First-principles data

Crystal; Case; Method; Remark; Result
In5 adsorbed on single-layer 1T-HfS2; lowest-energy isomer identified, without surface reaction; PBEsol; "the same calculation in r2SCAN+rVV10 missed its lab check; a larger cell may hold a lower, longer shape"; "energy released per atom when isolated adatoms aggregate into the cluster (positive if exothermic) -0.20 eV; energy required to detach a single atom from the cluster onto the bare surface as an isolated adatom -0.37 eV; average binding energy per atom of the supported cluster, free-atom reference (positive = bound) 2.31 eV; energy to split into supported clusters of 3 and 2 atoms -0.46 eV"
Ta_2/ZrN(100) (clean surface); lowest-energy isomer identified, without surface reaction; PBEsol; the same calculation in r2SCAN+rVV10 missed its lab check; "energy released per atom when isolated adatoms aggregate into the cluster (positive if exothermic) 1.18 eV; energy required to detach a single atom from the cluster onto the bare surface as an isolated adatom 2.37 eV; excess energy per atom relative to the bulk metal 2.46 eV; average binding energy per atom of the supported cluster, free-atom reference (positive = bound) 6.47 eV"
Nb_2/RuAl(110) (clean surface); lowest-energy isomer identified, without surface reaction; r2SCAN+rVV10; "this method missed its lab check; the program warned about an electronic state; the slab's magnetism may be an artefact"; "energy released per atom when isolated adatoms aggregate into the cluster (positive if exothermic) -0.22 eV; energy required to detach a single atom from the cluster onto the bare surface as an isolated adatom -0.44 eV; excess energy per atom relative to the bulk metal 0.65 eV; average binding energy per atom of the supported cluster, free-atom reference (positive = bound) 6.11 eV"
2-atom Mn cluster on the Ta(110) surface; lowest-energy isomer identified, without surface reaction; PBEsol; the same calculation in r2SCAN+rVV10 missed its lab check; "energy released per atom when isolated adatoms aggregate into the cluster (positive if exothermic) 0.10 eV; energy required to detach a single atom from the cluster onto the bare surface as an isolated adatom 0.19 eV; average binding energy per atom of the supported cluster, free-atom reference (positive = bound) 3.91 eV"